{"compound": "PbZr2GeS6Se2", "space_group": "Cm, #8", "system": "at 1.5 GPa", "method": "r2SCAN+D3(BJ)", "mean atomic volume [Å^3/atom]": 22.5}